Calculated properties

Calculations on AgPbTeF (P4/nmm, #129) (at 6 GPa) with r²SCAN yield a cell parameter a of 4.189 Å, a unit-cell parameter c of 9.458 Å, a ρ of 9.239 g cm⁻³ and a ⟨d_NN⟩ of 2.687 Å. Calculations on Zr₃Ti₃MnCo₂Pd₃ (Cmm2, #35) with r²SCAN yield a formation enthalpy of -0.40 eV atom⁻¹. Calculations on Cs₂RhClBr₅ (I4mm, #107) with OFR2 yield a formation enthalpy of -1.31 eV atom⁻¹. Calculations on MnAu₂Ga intermetallic (Fm3̄m, #225) with HSE06 yield a magnetization M of 1.13 μ_B/atom. With HSE06, we obtain for Li₂TlAsI₆ (R3̄, #148) a formation enthalpy of -0.82 eV atom⁻¹. Calculations on 1T-VS2 (P-3m1) with rVV10 yield a magnetization M of 0.19 μ_B/atom. Calculations on In2Y6Ga3Si (I4mm) with r²SCAN (remark: without LO-TO splitting) yield a highest-frequency Γ mode without LO–TO splitting of 251 cm^-1. Calculations on Sc₃Ti₃W₂Zn₄ intermetallic (I4/mmm, #139) with HSE06 yield a magnetization M of 0.09 μ_B/atom. With MS0, we obtain for the thallium tin cadmium telluride Tl₂SnCd₂Te₄ (C2/m, #12) (remark: doubtful: it includes the strain energy of another functional's geometry) a formation enthalpy of -0.29 eV atom⁻¹. Calculations on ordered Sc₀.₂₅Al₀.₇₅N (Pm, #6) (+3% biaxial strain in the (100) plane) with DD-RSH-CAM yield a calculated lowest direct bandgap of 4.815 eV. Calculations on Ca₄AsSbO (I4mm, #107) (-0.8% biaxial strain in the (100) plane) with PBEsol yield an average volume per atom of 23.5 Å3/atom. With HSE06, we obtain for Ti3MoNi2 (P4/mmm) a calculated energy gap of 0.00 eV. With PBEsol, we obtain for ordered Ta₀.₅Nb₀.₅P (Pmm2, #25) (+0.75% biaxial strain in the (010) plane) a density of states N(E) averaged over approximately E_F ± 0.2 eV of 0.110 states/eV per atom, a strain-induced change in total energy of 1.733 meV/atom and a half-trace of the in-plane stress tensor (compression negative) of 2.447 GPa. Calculations on BaSr4N2S2 (C2/m) with r²SCAN yield an effective mass of electrons of 0.34 m_e. Calculations on Ca₃Mg intermetallic (P6₃/mmc, #194) with MEAM (force field) yield an average volume per atom of 36.5 Å3/atom. With PBEsol+SOC, we obtain for Nb₃Co₂Al₃ intermetallic (P6̄2m, #189) a calculated energy gap of 0.00 eV.